{"formula": "TiSi2", "sg": "Fddd", "case": "C54 structure, axes b < a < c, in compression along [001], other stresses relaxed", "xc": "r2SCAN", "length of the most stretched Ti–Si bond at 10% compressive strain [Å]": 2.843, "length of the most stretched Ti–Si bond at 12% compressive strain [Å]": 2.873, "length of the most stretched Ti–Si bond at 14% compressive strain [Å]": 2.912}
{"formula": "adsorbate-free Mo(110)", "case": "surface Mo atom (bonded to 10 Mo, and to O of the adsorbate; 0.1 Å above the adsorbate-free surface's top heavy atom) beside intact adsorbed RuCpEt(CO)2, at a coverage of 0.89/nm²", "xc": "r²SCAN+rVV10", "smallest bond length d(Mo–Mo) [Å]": 2.66, "largest bonded Mo–Mo distance [Å]": 3.21, "distance from surface Mo to the bonded O atom of the adsorbate [Å]": 2.25}